Simulation summary

With r2SCAN meta-GGA, we obtain for Sc2ZrPd3 (Cmmm) an ε2 at 3 eV excluding the intraband (Drude) term of 4.9 and an ε2 at 5 eV excluding the intraband (Drude) term of 14. With r2SCAN meta-GGA, we obtain for Hf4CuGa3 (Pmm2) an EFG Vzz (Cu) of -1.59 ×10²¹ V/m², a (Vxx − Vyy)/Vzz at the Cu site of 0.66, a magnitude of CQ(Cu) of 8.45 MHz and a highest zero-field quadrupole resonance frequency of the Cu nuclei of 4.52 MHz. Calculations on trigonal KAm₂Cl₆ (#162) with r2SCAN+rVV10 yield a dNN(Am–Cl) of 2.79 angstrom and a dNN(K–Cl) of 3.10 angstrom. Calculations on monoclinic BaSr₂CaSe₄ (#10) with r2SCAN+rVV10 yield an EFG Vzz (Ba) of -1.93 ×10²¹ V/m², a (Vxx − Vyy)/Vzz at the Ba site of 0.20, a magnitude of CQ(Ba) of 11.0 MHz, a highest zero-field quadrupole resonance frequency of the Ba nuclei of 5.54 MHz, an EFG Vzz (Ca) of 0.27 ×10²¹ V/m² and a (Vxx − Vyy)/Vzz at the Ca site of 0.36. With r2SCAN meta-GGA, we obtain for YNiP (P-6m2) a volume of 17 Å^3/atom. With r2SCAN meta-GGA, we obtain for orthorhombic MgTi₃N (#63) a shear modulus of elasticity of 56.5 GPa, an E of 144 GPa, a negative ratio of transverse to axial strain of 0.27, a calculated density of 4.01 g/cm³, a hydrostatic bulk modulus of 95.8 GPa and a Ranganathan–Ostoja-Starzewski anisotropy index of 2.1. Calculations on hexagonal VMoSi (#189) with r2SCAN meta-GGA yield a shear modulus of elasticity of 109 GPa, an E of 283 GPa, a negative ratio of transverse to axial strain of 0.29, a calculated density of 7.08 g/cm³, a hydrostatic bulk modulus of 230 GPa and a Ranganathan–Ostoja-Starzewski anisotropy index of 0.14. With r2SCAN meta-GGA, we obtain for orthorhombic Ti₄NiRu₃ (#47) a stiffness coefficient c44 of 97.2 GPa, a stiffness coefficient c55 of 89.2 GPa and a stiffness coefficient c66 of 91.1 GPa. With r2SCAN meta-GGA, we obtain for MgCu2-type LuAl₂ a shear modulus of elasticity of 72.7 GPa, an E of 172 GPa, a negative ratio of transverse to axial strain of 0.19, a calculated density of 6.65 g/cm³, a hydrostatic bulk modulus of 91.3 GPa and a Ranganathan–Ostoja-Starzewski anisotropy index of 0.05. Experimentally, it has a density of 6.552 g/cm³ (X-ray density). Calculations on Ba4Bi3O11 (Amm2) with r2SCAN meta-GGA yield a computed band gap with SOC of 0.00 eV. Calculations on trigonal Pb₂TeBr₂ (#164) with HSE06 hybrid DFT yield a computed band gap of 2.2 eV. With r2SCAN meta-GGA, we obtain for SrAu6Si (R-3m) an absorption cross section per particle volume (C_abs/V) for a small sphere immersed in water, 400 to 700 nm of 18 μm²/μm³ and an absorption cross section per particle volume (C_abs/V) for a small sphere immersed in water, 700 to 1350 nm of 4.8 μm²/μm³.